Calculated properties

At the r2SCAN meta-GGA level, TiFeRh<sub>6</sub> (space group P4/mmm, No. 123) shows an elastic tensor component C<sub>11</sub> of 452 GPa, an elastic tensor component C<sub>12</sub> of 102 GPa, an elastic tensor component C<sub>13</sub> of 193 GPa, an elastic tensor component C<sub>33</sub> of 363 GPa, an elastic tensor component C<sub>44</sub> of 173 GPa and an elastic tensor component C<sub>66</sub> of 87.8 GPa.

At the r2SCAN meta-GGA level, Nb2AuAl3 (space group P63/mmc) shows an elastic tensor component C<sub>11</sub> of 303 GPa, an elastic tensor component C<sub>12</sub> of 83.7 GPa, an elastic tensor component C<sub>13</sub> of 97.1 GPa, an elastic tensor component C<sub>33</sub> of 338 GPa and an elastic tensor component C<sub>44</sub> of 99.1 GPa.

According to r2SCAN+rVV10, C<sub>8</sub>H<sub>9</sub>NO<sub>5</sub>S (space group P-1, No. 2) has an elastic tensor component C<sub>44</sub> of 16.0 GPa, an elastic tensor component C<sub>55</sub> of 5.7 GPa, an elastic tensor component C<sub>66</sub> of 3.3 GPa, an elastic tensor component C<sub>14</sub> of 1.0 GPa, an elastic tensor component C<sub>15</sub> of 0.7 GPa and an elastic tensor component C<sub>16</sub> of 0.8 GPa.

According to r2SCAN meta-GGA, Ag<sub>2</sub>Au<sub>3</sub>Al (space group Cmmm, No. 65) has an elastic tensor component C<sub>11</sub> of 166 GPa, an elastic tensor component C<sub>12</sub> of 85.8 GPa, an elastic tensor component C<sub>13</sub> of 124 GPa, an elastic tensor component C<sub>22</sub> of 158 GPa, an elastic tensor component C<sub>23</sub> of 123 GPa and an elastic tensor component C<sub>33</sub> of 138 GPa.